Q: What does PBEsol give for Si: the Si(001) surface with 1 Ge, 1 P and 3 H added, structure 6cfb13?
A: The E_rel (start = 0) is -2.59 eV.

Task: estimate the r²SCAN result for HfO2: the (−111) surface of monoclinic HfO2 with 2 Cl, 2 F and 2 H added, structure 645ec4.
Answer: E_rel (start = 0) -0.65 eV